Simulation summary

Formula & Symmetry & System & Functional & Remark & Result \\
\hline
Sc2NiGa & P4/mmm & (110) surface, 9.1 Å film & r2SCAN & - & electronic density of states near the Fermi level (within about 0.2 eV) 0.758 states/eV per atom \\
HfCoSi2 & Cmcm & (001) surface, 5.8 Å film & HSEsol & - & electronic density of states near the Fermi level (within about 0.2 eV) 0.379 states/eV per atom \\
CdI2-type VBr2 & P-3m1 & - & rVV10 & not the ground state & highest spin moment of any atom 2.686 Bohr magnetons \\
LaInAl & P31m & neutral Al interstitial, 27-atom cell & r2SCAN & - & maximum displacement of a host atom from its unrelaxed position 2.591 Å \\
Pd12In3Sn & P4/mmm & neutral In vacancy (site 1 of 2), 32-atom cell, from the pure elements & PBEsol & - & E_f 3.6 eV \\
CoCNO2H5Cl2 & C2/c & neutral H vacancy (site 2 of 3), 48-atom cell & HSE06 & - & calculated maximum bandgap in the neighbourhood of the Fermi energy 3.394 eV; calculated energy gap between occupied and unoccupied states 0.645 eV; total spin magnetic moment of the cell 13 Bohr magnetons; highest spin moment of any atom 2.674 Bohr magnetons \\
Li2BaCaP2 & P-3m1 & Sr substituting for Ba, 1 in 4 & r2SCAN & - & energy of substitution 0.0 eV \\
ordered Cd0.1Hg0.3Zn0.6S & Pm & - & PBEsol & - & density ρ 5.501 g/cm3; mean NN distance 2.361 Å; a 6.771 Å; length of lattice vector b 3.917 Å; c-axis length 16.40 Å; β (conventional cell) 97.94 degrees \\
Ca2GaGeAs & P2_1/m & - & PET-OMAD-S (machine-learned potential) & - & G_Hill 19.04 GPa; VRH Young's modulus 48.30 GPa; Poisson's ratio (Hill) 0.269; polycrystalline longitudinal elastic wave velocity vl 3.913 km/s; S-wave velocity of the polycrystalline material 2.201 km/s; elastic Debye temperature θD 248.9 K \\
Ga2AlAsTe3 & Cm & - & HSE06 & - & calculated band gap 0.8 eV \\
Sc4TiSb5 & I4/mmm & (1 0 0) slab, 8.1 Å thick & r2SCAN & - & calculated band gap 0.0 eV \\
VNbO4 & Pmma & - & PBE0 & - & calculated energy gap between occupied and unoccupied states 2.401 eV; highest spin moment of any atom 1.518 Bohr magnetons \\